First-principles data

crystal	space group	system	theory	electronic density of states near the Fermi level (within about 0.2 eV) [states/eV per atom]
HfNb2Sn	#11	(010) surface plane, 7.2 Å film	r2SCAN+D3(BJ)+SOC	1.149
Hf2Zr3Rh3	Immm	(100) surface, 8.5 Å film	PBEsol	0.875